DFT results

At the B3LYP-D4/C-PCM with no outer waters level, C$_4$H$_4$O$_5$²⁻(aq) (singlet, protonated at alcohol O; ligand, in any protonation state: L-malate) shows a highest harmonic wavenumber of 3572 cm-1.